Computed values

| crystal | space group | case | functional | remark | result |
|---|---|---|---|---|---|
| AlBrCl3* dissociation to AlCl3* + Br* on the Al3Sc(111) surface exposing both Al and Sc | - | - | RPBE//rev-vdW-DF2 | - | activation barrier from the adsorbed reactant 0.31 eV |
| perovskite SrTiO3 | - | (111) film clamped to the lattice of SrRuO3, space group R3c, pseudocubic axes a ≤ b ≤ c, single domain at 0 K and fixed strain | DFT-PBEsol | the same calculation in r2SCAN+rVV10 missed its lab check; functionals disagree over twofold along one direction; functionals disagree on whether it's polar; the cell is polar, so this may be a frozen ferroelectric's response; omits the quantum motion that keeps real SrTiO3 non-polar | lowest principal static permittivity 146; middle principal static permittivity 304; highest principal static permittivity 332 |
| monoclinic HfO2 | P21/c | Fe on Hf's site, charge -2, spin 2, about C1 symmetry, nucleus: O with 3 Hf at 2.11 to 2.19 Å and 1 Fe at 2.23 Å, 2.23 Å from the atom with the most spin, mean of 2 alike | r2SCAN on HSE06 geometries | - | quadrupole coupling eQVzz/h of ¹⁷O -0.68 MHz; net spin on the atom (in its Voronoi cell) 0.031 electrons |
| niobium | Im-3m | Co substitutional (CoNb) | PBEsol on r2SCAN geometries | - | magnetic moment of Co 0.0 μB |
| Si(100)-(2×1), with one H on each dimer atom | - | Ru atom (in C7H10Ru; bonded to H and 5 C, and to 2 Si of the surface) of the adsorbed product of the step Si-H* + Ru(EtCp)(dmpd) → Si-Ru(EtCp)* + Hdmpd (dmpd = 2,4-dimethylpentadienyl), coverage 0.85 per nm² | PBEsol ΔSCF on r2SCAN+rVV10 geometries | not checked against measurements; the product may have lower forms; less sure, as electrons probably drifted into a level that the hole pulls down; less sure for a transition metal in a compound | core-level Ru 3d5/2 binding-energy shift (relative to Ru bonded to 10 C in gaseous Ru(EtCp)(dmpd)) -1.03 eV |
| clean CoSi2(111) surface with Si–Co–Si trilayer termination | - | surface Co atom (bonded to 7 Si, and to Si of the adsorbate; 0.5 Å below the adsorbate-free surface's top heavy atom) beside reacted SiH3Cl (split into SiH3 (on Co and Si) and Cl (on Co and Si)), adsorbed at an areal density of 0.91/nm² | PBEsol ΔSCF on r2SCAN+rVV10 geometries | its lab check passed, but had no case like this; its calibration, in a metal, may not carry over; other products may be lower | core-level Co 2p3/2 binding energy (from the Fermi level, calibrated to one measured line) 778.86 eV |
| parallel-stacked heterobilayer of PtS2 on HfS2 switched from AbC AbC to AbC BcA by interlayer sliding | - | stacking sequence read from the bottom up, capital letters denote anions, lattice-matched by strain | optB86b-vdW | not checked against measurements; sensitive to the choice of valence shells | interlayer binding energy (in AbC AbC stacking) 23.16 meV/Å²; sliding barrier (out of AbC AbC stacking) 33.84 meV per unit cell; sliding barrier per area (out of AbC AbC stacking) 3.055 meV/Å²; sliding barrier (out of AbC BcA stacking) 6.08 meV per unit cell; peak interlayer shear stress (out of AbC AbC stacking) 641 MPa |
| amorphous In-Ga-Zn oxide (In:Ga:Zn = 5:1:6) | - | O atom (bonded to 2 In and 2 Zn at 2.02 to 2.25 Å), defect-free, quenched sample 1 | HSE06 on r2SCAN geometries | such values missed their lab check; a learned potential made the glass | quadrupole coupling C_Q of ¹⁷O -2.36 MHz |
| aqueous half-reaction [Cu(NH3)4(H2O)2]²⁺ + e⁻ ⇌ [Cu(NH3)4]⁺ + 2 H2O | - | - | r2SCAN-D4/SMD//B3LYP-D4 with no outer waters and a literature proton hydration energy | the same calculation in ωB97M-V/SMD missed its lab check; the method's mean absolute error on like measurements is 0.26 V | standard reduction potential vs SHE -0.26 V |
| (001)-oriented SrNbO3/P4mm-KNbO3/SrNbO3 heterostructure with SrO-terminated electrodes under short-circuit boundary conditions | - | monodomain ferroelectric of 17 cation planes with NbO2 terminations, cubic-perovskite-type SrNbO3 epitaxially strained to it, atomically sharp interfaces | RPBE on r2SCAN+rVV10 geometries | the same calculation in r2SCAN+rVV10 missed its lab check; sensitive to the k-mesh; carriers spilled into the film in r2SCAN+rVV10, so barriers and fields reflect a pinned band edge, not the interface; rough, as the potential in the film isn't linear; includes any change in the interface's bonding | change in the electron barrier on polarization switching (pointing away from the electrode minus toward it) -0.09 eV |
| MeCp adsorbed on Ru(0001) | - | - | rev-vdW-DF2 | this method missed its lab check | formation energy (against CH4(g) and H2(g)) 4.00 eV |
| magnesium oxide | - | Zn-on-Mg substitution (ZnMg), ground-state configuration in each charge state | DD-r2SCAN | the supercell may bias an open shell's anisotropy; not checked against measurements | slope of the formation energy with tensile biaxial strain in the (001) plane (charge +1, Fermi level at the valence band top, minimum over orientations) -34 meV/%; slope of the formation energy with tensile biaxial strain in the (001) plane (charge +1, Fermi level at the valence band top, maximum over orientations) 25 meV/%; slope of the formation energy with tensile strain under uniaxial stress along [110] (charge +1, Fermi level at the valence band top, minimum over orientations) -16 meV/%; slope of the formation energy with tensile strain under uniaxial stress along [110] (charge +1, Fermi level at the valence band top, maximum over orientations) 12 meV/% |
| gaseous ZnEt(nBu) | - | name: butyl(ethyl)zinc | ωB97M-V//ωB97X-D3(BJ) | - | vertical ionization energy 8.60 eV |
| an isolated pair of neutral Mg and Pd atoms | - | lowest electronic state found, the interaction energy over the bare nuclei's repulsion | scalar-relativistic r2SCAN | not checked against measurements | screening function (1.1 Å apart) 0.00808; screening function (1.2 Å apart) 0.00547; screening function (1.3 Å apart) 0.00364; screening function (1.4 Å apart) 0.00237; screening function (1.5 Å apart) 0.00148; screening function (1.6 Å apart) 0.000850 |
| (001)-oriented SrRuO3/P4mm-PbTiO3/SrRuO3 heterostructure with RuO2-terminated electrodes under short-circuit boundary conditions | - | 17 cation planes thick, ending in PbO, cubic perovskite SrRuO3 strained to fit the film, abrupt single-domain model, with Ba in place of all the outermost cations at its top interface, polarized toward the top interface | LDA on r2SCAN+rVV10 geometries | not checked against measurements; carriers spilled into the film in r2SCAN+rVV10, so barriers and fields reflect a pinned band edge, not the interface; a band edge is near the Fermi level in r2SCAN+rVV10, so carriers may spill into the film in the reference capacitor | shift of the top interface's electron barrier from the stoichiometric interface's -0.13 eV |
| pseudomorphic W/Os(0001) | - | 3 ML | r2SCAN+rVV10 | - | work function 5.43 eV; shortest distance from the first layer to substrate Os 2.73 Å; Bader charge per atom of the first layer 0.31 e; magnitude of the top layer's Hirshfeld spin moment per atom 0.00 μB; top layer's d-band centre relative to the Fermi level 0.13 eV |